Calculated properties

ordered Rb0.5Na0.5N2 (space group I41/amd, tetragonal) by DFT-HSE06 -> highest N on-site moment magnitude within atom-centered spheres 0.16 Bohr magnetons